[HSE06 hybrid DFT] monoclinic ZrO2, Zr interstitial, charge -1, spin 1/2, about C1 symmetry, nucleus: Zr with 7 O at 2.04 to 2.34 Å, 4.19 Å from the atom with the most spin (remark: not checked against measurements): ⁹¹Zr quadrupole coupling constant C_Q = -21.9 MHz, nuclear quadrupole coupling asymmetry η = 0.26